Computed values

Crystal  System  Theory  Remark  Mean ICOHP of the intact back bonds to Ge, Si before the modification (surface Si bonded to 1 Cl of the added atoms) [eV]  Mean ICOHP of the intact back bonds to Ge, Si after the modification (surface Si bonded to 1 Cl of the added atoms) [eV]
Si0.5Ge0.5(100)-(2×1) with one H per dimer atom, after Cl substitution of 4.9 H per nm²  1.23 nm² cell  r2SCAN+rVV10  from a provisional projection; one random arrangement of the alloy  -5.32  -5.27